An O atom (bonded to 2 In, 1 Ga and 1 Zn; 3.93 Å from the defect) at interstitial H (charge -1; as H on metal; nearest metals In at 1.8 Å, In at 2.2 Å, Ga at 2.9 Å, In at 3.0 Å and Zn at 3.7 Å) in amorphous In-Ga-Zn oxide (In:Ga:Zn = 3:1:1) was studied in DFT-r2SCAN (remark: such values missed their lab check; a learned potential made the glass; usually not the lowest form at this charge; includes a lasting rearrangement of the glass), where its ¹⁷O QCC (C_Q) equals -2.07 MHz and its ηQ equals 0.85.
Within RPBE, H at the Σ9 (221)[1-10] symmetric tilt grain boundary in fcc Cu (one solute atom per 0.77 nm²) (remark: the same calculation in r2SCAN missed its lab check) is found to have a solute trapping energy at the most stable trap site relative to an interstitial site in bulk Cu, negative if trapped of -0.15 eV.
O-site N in amorphous In-Ga mixed oxide ([In]:[Ga] = 1:1) (at an O site originally bonded to Ga at 1.82 Å, In at 2.03 Å, Ga at 2.11 Å, Fermi level at the conduction band minimum, against ½N2 and ½O2) was studied in HSE06 (relaxed in HSE06) (remark: a learned potential made the glass; not checked against measurements, and a related check on crystals missed; one site in one model; includes a lasting rearrangement of the glass), where its defect formation energy E^f[X^q] for q = 0 equals 4.61 eV and its defect formation energy E^f[X^q] for q = -1 equals 3.59 eV.
Within RPBE, substitutional Ti on Si sites at the (011) twin boundary of MnP-type NiSi (1 solute atom per 0.66 nm²) (remark: not checked against measurements) is found to have a Rice-Wang change in cleavage work per impurity atom (negative when embrittling), impurity left in place on cleavage of 0.03 eV.